First-principles data

- non-crystalline Ga-Zn oxide of metal composition Ga:Zn = 1:5, Zn atom (bonded to 4 O; 2.79 Å from the defect) at interstitial H (charge -1; as H on metal; nearest metals Zn at 1.6 Å, Zn at 2.7 Å, Zn at 2.8 Å, Zn at 3.0 Å and Zn at 3.2 Å): LAK on r²SCAN geometries (remark: such values missed their lab check; a learned potential made the glass; usually not the lowest form at this charge; includes a lasting rearrangement of the glass) quadrupole coupling C_Q of ⁶⁷Zn 18.7 MHz
- amorphous indium gallium zinc oxide with an atomic ratio of In:Ga:Zn = 1:3:2, Zn atom (bonded to 5 O; 3.80 Å from the defect) at interstitial H (charge +1; as a hydroxyl; nearest metals Zn at 2.4 Å, Zn at 2.5 Å, In at 2.6 Å, Zn at 2.7 Å and Zn at 3.0 Å): LAK on r²SCAN geometries (remark: such values missed their lab check; a learned potential made the glass) quadrupole coupling C_Q of ⁶⁷Zn 21.2 MHz
- amorphous InGaZnO4 (cooled at 3 K/ps), Zn atom (bonded to 4 O; 2.78 Å from the defect) at an O vacancy holding one H (charge -1; as H on metal; the missing O was bonded to 1 Ga and 3 Zn; nearest metals Zn at 2.0 Å, Ga at 2.0 Å, In at 2.1 Å, Zn at 2.8 Å and Ga at 2.9 Å): HSE06 on r²SCAN geometries (remark: such values missed their lab check; a learned potential made the glass; metals trap two of the electrons, and in HSE06 such forms are almost never as stable as charge +1) quadrupole coupling C_Q of ⁶⁷Zn -30.4 MHz
- amorphous In-Ga-Zn oxide (In:Ga:Zn = 1:1:2), Zn atom (bonded to 4 O; 3.02 Å from the defect) at an O vacancy (charge 0; the missing O was bonded to 2 In and 2 Zn; nearest metals Zn at 1.7 Å, In at 2.2 Å, In at 2.6 Å, Zn at 3.0 Å and Ga at 3.1 Å): r2SCAN (remark: such values missed their lab check; a learned potential made the glass) quadrupole coupling C_Q of ⁶⁷Zn 24.1 MHz, field-gradient asymmetry η 0.26
- amorphous indium gallium zinc oxide with an atomic ratio of In:Ga:Zn = 2:1:2, Zn atom (bonded to 5 O at 1.87 to 2.28 Å), defect-free, quenched sample 1: LAK on r²SCAN geometries (remark: such values missed their lab check; a learned potential made the glass) quadrupole coupling C_Q of ⁶⁷Zn -24.7 MHz
- amorphous indium gallium zinc oxide with an atomic ratio of In:Ga:Zn = 1:1:4, Zn atom (with a share of the trapped electrons; neighbours O at 1.96 and 1.97 Å; nearest metal Zn at 2.42 Å; 1.66 Å from the defect) at an O vacancy holding one H (charge -1; as H on metal; the missing O was bonded to 4 Zn; nearest metals Zn at 1.5 Å, Zn at 1.7 Å, In at 2.1 Å, Zn at 2.7 Å and Zn at 3.3 Å): r2SCAN (remark: such values missed their lab check; a learned potential made the glass; it may ionize in a larger cell; metals trap two of the electrons, and in HSE06 such forms are almost never as stable as charge +1) quadrupole coupling C_Q of ⁶⁷Zn 38.0 MHz, field-gradient asymmetry η 0.30
- amorphous indium gallium zinc oxide with an atomic ratio of In:Ga:Zn = 5:1:6, Zn atom (bonded to 4 O; 1.82 Å from the defect) at an O vacancy (charge +2; the missing O was bonded to 1 In and 3 Zn; nearest metals Zn at 1.8 Å, Zn at 2.4 Å, Zn at 2.5 Å, Zn at 2.9 Å and In at 3.2 Å): LAK on r²SCAN geometries (remark: such values missed their lab check; a learned potential made the glass) quadrupole coupling C_Q of ⁶⁷Zn 12.8 MHz
- amorphous Ga-Zn oxide (Ga:Zn = 2:1), Zn atom (bonded to 4 O; 2.76 Å from the defect) at an O vacancy (charge 0; the missing O was bonded to 1 Ga and 2 Zn; nearest metals Zn at 1.3 Å, Ga at 1.8 Å, Zn at 2.8 Å, Ga at 3.0 Å and Zn at 3.1 Å): LAK on r²SCAN geometries (remark: such values missed their lab check; a learned potential made the glass; includes a lasting rearrangement of the glass) quadrupole coupling C_Q of ⁶⁷Zn -33.2 MHz